DFT results

clean InP(110) slab, surface In atom (bonded to 3 P, and to O of the adsorbate; 0.5 Å below the adsorbate-free surface's top heavy atom) beside intact adsorbed iPrOH, coverage = 0.68/nm2 by r²SCAN ΔSCF on r²SCAN+rVV10 geometries (remark: its lab check passed, but had no case like this) => ΔEB(In 3d5/2) relative to the substrate line 0.13 eV, initial-state contribution to the In 3d5/2 core-level shift relative to the substrate peak -0.14 eV, final-state (screening) contribution to the In 3d5/2 binding energy shift from the substrate line 0.27 eV
luzonite Ga₀.₇₅Al₀.₂₅As, interstitial iron (Feᵢ), atomically ordered alloy by r²SCAN with HSE06 band edges (remark: a lower state may be missing; less sure for a partly filled d or f shell) => trap level Et − Ev (+/0) 1.09 eV, trap depth Ec − Et (+/0) 0.58 eV
bare Mo(110), band of the up-and-down vibration of H bonded to three Mo (mixed with the in-plane vibration of H bonded to three Mo; one mode per cell) at the reacting site after the step AlHMe2 → AlMe2* + H*, 1.1 nm² cell by r²SCAN+rVV10 (remark: the product may have lower forms) => relative weight of the specified vibration in the band 61 %
rhombohedral TiBaO₃ (R3m, No. 160), interstitial nitrogen (Nᵢ), Δμi = 0 for all elements, relative to the elemental phases by DFT-HSE06 (remark: a lower state may be missing; not checked against measurements) => defect formation enthalpy with the Fermi energy at midgap 4.67 eV, preferred defect charge q with the electron chemical potential at mid-gap 0.00 e, E_form at the VBM (q = +3) -1.02 eV, E_form at the VBM (q = +2) 0.55 eV, E_form at the VBM (q = 0) 4.67 eV, E_form at the VBM (q = -1) 7.44 eV
F_O in amorphous In-Ga-Zn-O (In:Ga:Zn = 1:3:2) by DFT-HSE06 (remark: a learned potential made the glass; not checked against measurements) => standard deviation over sites of the Fermi level, counted upwards from the conduction band minimum, at which the ion takes two electrons and parts into a neutral O vacancy and a distant ion (charge +1) 0.19 eV
m-HfO₂, carbon on the oxygen site next to calcium on the hafnium site (CO–CaHf), most stable geometry for each charge state by DFT-r2SCAN (remark: the supercell may bias an open shell's anisotropy; not checked against measurements) => minimum principal component of the elastic dipole tensor for q = 0 (positive = expansive) 8.0 eV, P2 (q = 0), elastic dipole tensor eigenvalue with P1 ≤ P2 ≤ P3 (positive for expansion) 11.5 eV, largest principal value of the elastic dipole tensor in charge state 0 (positive for lattice expansion) 21.2 eV
first intermediate in the wet etching of silicon nitride by HF₂⁻(aq), modeled as Si-N bond breaking in the Si(NHSiH₃)(OH)₂-NHSiH₃ cluster, 3 further explicit waters, etchant at 1 mol/L, associative path; at this point: adduct by B3LYP-D4/C-PCM => silicon–nitrogen separation along the bond to the leaving group 1.737 Å, length of the new Si-F bond 1.787 Å, angle of the new bond relative to the bond to the leaving group 88 °
single Pd atom adsorbed on clean RuO₂(110), unreacted with the surface by RPBE (remark: the same calculation in r2SCAN+rVV10 missed its lab check; the slab's magnetism may be an artefact) => adsorption energy relative to the isolated gas-phase atom (positive = exothermic) 1.62 eV